SnGe (P-6m2, #187), uniaxial strain ∥ [0001]: -1.5%; DFT-PBEsol; volume: 28.3 Å³/atom
Lu3Si2N3O4 (I-4m2, #119); MACE-MPA-0 (machine-learned potential); volume: 10.3 Å³/atom